Computed values

We ran WC on wurtzite AlSb [#186] (+0.5% biaxial strain in the (11-20) plane) and found that its energy relative to the unstrained cell is 0.507 meV/atom and its mean in-plane stress, positive in tension is 0.540 GPa.

When a two-dimensional structure of CeTe$_3$ (+2% biaxial strain in its plane) is calculated with DFT-LDA (remark: doubtful), the density of states within about 0.2 eV of the Fermi level is 1.596 states/eV per atom and the spin polarisation near the Fermi level is 78.55 %.

When KLiNb$_2$O$_6$ [#146] is calculated with GGA-PBE, the volume is 15.6 Å³/atom.

We ran PET-MAD-S 1.6 (machine-learned potential) on SiSn [F-43m] and found that its energy of formation is 0.16 eV/atom.

We ran PET-OMat-S (machine-learned potential) on a sheet of SnSTe and found that its mean in-plane Young's modulus of the sheet is 24.80 N/m.

When Ca3MgF8 [Cmmm] (-2% biaxial strain in the (010) plane) is calculated with GGA-PBE, the volume is 12.7 Å³/atom.

When CoPtCu2 [P4mm] is calculated with MACE-MPA-0 (machine-learned potential), the energy of formation is -0.01 eV/atom.

We ran PET-MAD-S 1.6 (machine-learned potential) on a two-dimensional structure of HfZrS$_4$ (-1% biaxial strain in its plane) and found that its energy relative to the unstrained cell is 2.186 meV/atom and its mean in-plane stress, positive in tension is -0.909 N/m.

We ran GGA-PBE on Sr$_2$HfTiO$_6$ [#38] (remark: doubtful) and found that its hole mass (harmonic mean over directions) is 1.443 m_e.

We ran GGA-PBEsol on AgLiClBr [P3m1] and found that its calculated band gap is 2.10 eV.

When GeBiSbSe4 [I-4m2] is calculated with PW91 (remark: doubtful: it includes the strain energy of another functional's geometry), the energy of formation is -0.20 eV/atom.

We ran PET-OMat-S+D3(BJ) (machine-learned potential) on Zn$_2$GeHfO$_6$ [#146] (+1.6% biaxial strain in the (0001) plane) and found that its energy relative to the unstrained cell is 6.327 meV/atom and its mean in-plane stress, positive in tension is 5.784 GPa.

When cubic Laves phase ScIr$_2$ is calculated with GGA-PBE, the density of states within about 0.2 eV of the Fermi level is 0.671 states/eV per atom.

When NbWS$_2$Se$_2$ [#187] is calculated with PBE+D3(BJ), the energy of formation is -0.86 eV/atom.

When Rb2Ca2Cl5Br [Cmmm] is calculated with rev-vdW-DF2 (remark: doubtful), the hole mass (harmonic mean over directions) is 1.649 m_e.

When a sheet of Hf2TeSeS2 (+1.5% biaxial strain in its plane) is calculated with HSE06@PBE, the ionization energy is 6.10 eV.